DFT results

zirconium monogermanide (Pnma), (211) facet | r²SCAN | E_surf 1.49 J/m2
Gd3YTa12O36 (Cm), (100) facet | r²SCAN | E_surf 1.22 J/m2